First-principles data

| formula | space group | case | observed | method | remark | result |
|---|---|---|---|---|---|---|
| I6 In2 K1 Y1 | #146 | neutral vacancy on the I sublattice (4-fold site), 30 atoms/cell | - | HSE06 | - | mean outward shift of the defect site's first shell of neighbours 0.605 Å; largest shift of a host atom 3.356 Å |
| As1 Nb4 P7 Ta4 | #8 | substitutional Mo on the Ta site (site 2 of 4), 1 out of 8 | - | r2SCAN | - | substitution energy 0.75 eV |
| ordered HfS1.5Se0.5 | #164 | two-dimensional crystal, 2 layers thick | - | rev-vdW-DF2 | - | ionization potential 6.26 eV |
| Ga5 Ti2 | #127 | - | - | r2SCAN | - | formation energy -0.42 eV/atom |
| Al2 As1 Ga1 Sb2 (010) surface | #8 | 4.2 Å thin film | - | rSCAN | doubtful: it includes the strain energy of another functional's geometry | surface energy 0.53 J/m2 |
| Cl3 Fr1 Tl1 (110) surface | #225 | 15.6 Å thin film | - | HSE06 | - | electron affinity 4.45 eV |
| Mo2 S5 Te1 W1 | #8 | two-dimensional crystal, 2 layers thick | - | HSE06+D3(BJ) | - | theoretical smallest direct gap 1.265 eV; hole mass (harmonic mean over directions) 1.443 m_e |
| Mo3 Se7 Ta1 Te1 | #156 | substitutional Br on the Te site, 1 out of 4 | - | rVV10 | doubtful: the cells may differ in a second way, such as a distortion that only some of them made, so their differences needn't come from the stated change | density of states within about 0.4 eV of the Fermi level 0.291 states/eV per atom |
| MgCdZn4O6 | P3 | neutral Zn vacancy (site 2 of 2), 36-atom cell, from the pure elements | - | LDA | doubtful: it includes the strain energy of another functional's geometry | formation energy 6.49 eV |
| double perovskite La2CoPtO6 (010) surface | - | 11.6 Å thin film | - | PBEsol | - | magnetic moment 0.30 μB/atom |
| Al4 Mo1 Ru1 (010) surface | #65 | 16.9 Å thin film | - | r2SCAN | - | density of states within about 0.2 eV of the Fermi level 0.599 states/eV per atom |
| cadmium(II) telluride (010) surface | #62 | 9.5 Å thin film | bulk CdTe (F-43m): band gap = 1.47 eV (300 K) | HSE06 | - | theoretical smallest direct gap 2.303 eV |